{"formula": "Ni3InSi2", "sg": "P6/mmm", "xc": "MGGAC", "N(E) within ~0.2 eV of E_F [states/eV per atom]": 0.279}
{"formula": "A15 V3Ir", "sg": "Pm-3n", "case": "+1.5% uniaxial strain along [001]", "xc": "r²SCAN", "N(E) within ~0.2 eV of E_F [states/eV per atom]": 0.521, "strain energy per atom [meV/atom]": 3.926, "tension-positive uniaxial stress [GPa]": 6.141}
{"formula": "Zr4NiSn", "sg": "I422", "xc": "vdW-DF3-opt2", "N(E) within ~0.2 eV of E_F [states/eV per atom]": 1.193}
{"formula": "BaMg2Au", "sg": "Cmcm", "xc": "vdW-DF3-opt2", "remark": "doubtful", "N(E) within ~0.2 eV of E_F [states/eV per atom]": 0.538}
{"formula": "MgSn5", "sg": "P-62m", "xc": "HISS", "N(E) within ~0.2 eV of E_F [states/eV per atom]": 0.486}
{"formula": "CdGaBiTe", "sg": "R3m", "case": "using the CdAlBiTe cell parameters", "xc": "HSE06", "N(E) within ~0.2 eV of E_F [states/eV per atom]": 0.020}
{"formula": "P-Ti3AlC", "case": "ε_[110] = +0.75%, uniaxial", "xc": "SCAN", "N(E) within ~0.2 eV of E_F [states/eV per atom]": 0.565, "strain energy per atom [meV/atom]": 0.767, "tension-positive uniaxial stress [GPa]": 1.689}
{"formula": "SiC", "sg": "Amm2", "xc": "PBEsol", "N(E) within ~0.2 eV of E_F [states/eV per atom]": 0.370}
{"formula": "Lu2B", "sg": "R-3m", "case": "on the lattice of Gd2B", "xc": "PBEsol", "N(E) within ~0.2 eV of E_F [states/eV per atom]": 1.395, "mean Fermi velocity ⟨v_F⟩ [10⁵ m/s]": 1.800}
{"formula": "Mo2BC", "sg": "Amm2", "xc": "WC", "N(E) within ~0.2 eV of E_F [states/eV per atom]": 0.492, "mean Fermi velocity ⟨v_F⟩ [10⁵ m/s]": 5.921}
{"formula": "Sc2PN", "sg": "R-3m", "xc": "LDA", "N(E) within ~0.2 eV of E_F [states/eV per atom]": 0.183, "mean Fermi velocity ⟨v_F⟩ [10⁵ m/s]": 5.975, "Drude plasma energy ħω_p averaged over directions [eV]": 3.819, "ħω_p,ab [eV]": 4.264, "Drude plasma frequency for light polarized along c [eV]": 2.718, "orientationally averaged ρλ figure of merit [10⁻¹⁶ Ω m²]": 21.58}
{"formula": "CoPt2Ni", "sg": "P2/m", "case": "biaxially strained by -1.2% in the (001) plane", "xc": "LAK", "N(E) within ~0.2 eV of E_F [states/eV per atom]": 0.416, "mean Fermi velocity ⟨v_F⟩ [10⁵ m/s]": 5.835, "spin polarization around the Fermi energy [%]": -29.51, "maximum spin magnetic moment on a single atom [μ_B]": 2.143}
{"formula": "α-FeSi2", "case": "ε_[001] = -1%, uniaxial", "xc": "LDA", "N(E) within ~0.2 eV of E_F [states/eV per atom]": 0.376, "mean Fermi velocity ⟨v_F⟩ [10⁵ m/s]": 2.357, "strain energy per atom [meV/atom]": 1.581, "tension-positive uniaxial stress [GPa]": -4.630}
{"formula": "Zr2InS4", "sg": "P2/m", "xc": "HSE06", "N(E) within ~0.2 eV of E_F [states/eV per atom]": 0.318}
{"formula": "CsF2", "sg": "I4/mmm", "case": "+5.4% shear strain between [110] and [001]", "xc": "mBEEF", "N(E) within ~0.2 eV of E_F [states/eV per atom]": 0.629, "mean Fermi velocity ⟨v_F⟩ [10⁵ m/s]": 3.701}
{"formula": "NbPd2Al", "sg": "P4/mmm", "xc": "r²SCAN", "N(E) within ~0.2 eV of E_F [states/eV per atom]": 0.570, "mean Fermi velocity ⟨v_F⟩ [10⁵ m/s]": 4.896}
{"formula": "B3N2As", "sg": "P3m1", "xc": "r²SCAN", "N(E) within ~0.2 eV of E_F [states/eV per atom]": 0.072, "Drude plasma energy ħω_p averaged over directions [eV]": 2.912, "ħω_p,ab [eV]": 3.184, "Drude plasma frequency for light polarized along c [eV]": 2.272, "orientationally averaged ρλ figure of merit [10⁻¹⁶ Ω m²]": 36.24, "ρλ perpendicular to the c-axis [10⁻¹⁶ Ω m²]": 31.02}
{"formula": "NaBaAgVSe4", "sg": "I-4", "xc": "r²SCAN+rVV10", "N(E) within ~0.2 eV of E_F [states/eV per atom]": 0.431, "spin polarization around the Fermi energy [%]": 98.95, "maximum spin magnetic moment on a single atom [μ_B]": 1.230}
{"formula": "PtNi3", "sg": "R-3m", "case": "+3% shear strain between [1-100] and [0001]", "xc": "r²SCAN", "N(E) within ~0.2 eV of E_F [states/eV per atom]": 0.922, "mean Fermi velocity ⟨v_F⟩ [10⁵ m/s]": 3.709, "spin polarization around the Fermi energy [%]": -66.17, "maximum spin magnetic moment on a single atom [μ_B]": 0.899, "strain energy per atom [meV/atom]": 3.257, "shear component of the stress tensor [GPa]": 2.886}
{"formula": "TaV3Mo4", "sg": "Pmmm", "xc": "LDA", "N(E) within ~0.2 eV of E_F [states/eV per atom]": 0.670}
{"formula": "Cr2Mn3Al", "sg": "P4/mmm", "case": "biaxially strained by +1.5% in the (001) plane", "xc": "r²SCAN", "N(E) within ~0.2 eV of E_F [states/eV per atom]": 0.491, "strain energy per atom [meV/atom]": 8.185, "avg. in-plane stress (+ = tension) [GPa]": 7.638}
{"formula": "HfTi2Al4", "sg": "I4/mmm", "xc": "HSE06", "N(E) within ~0.2 eV of E_F [states/eV per atom]": 0.508, "Hill shear modulus [GPa]": 76.46, "polycrystalline Young's modulus (Hill) [GPa]": 189.5, "second-order elastic constant C11 [GPa]": 211.1, "second-order elastic constant C12 [GPa]": 106.5, "second-order elastic constant C13 [GPa]": 61.95}
{"formula": "Pb2CdSnTe4", "sg": "P4mm", "case": "biaxially strained by -0.8% in the (110) plane", "xc": "HSE06", "N(E) within ~0.2 eV of E_F [states/eV per atom]": 0.045, "strain energy per atom [meV/atom]": 1.561, "avg. in-plane stress (+ = tension) [GPa]": -0.971}
{"formula": "Ti2S", "sg": "P63/mmc", "xc": "PBEsol", "N(E) within ~0.2 eV of E_F [states/eV per atom]": 0.706}